Calculations on Hf₂NbSi₂ (P4/mbm) with r2SCAN yield a K0 of 168 GPa.